DFT (PBEsol) gives Ni substituting for Mo in Mo2GaC MAX phase (P63/mmc) (1 in 16) a density of states N(E) averaged over approximately EF ± 0.4 eV of 0.542 states/eV per atom.
DFT (PBEsol) gives a neutral Pt-on-V antisite in Hf2V3Pt (R-3m) (24-atom cell) a density of states N(E) averaged over approximately EF ± 0.4 eV of 0.915 states/eV per atom.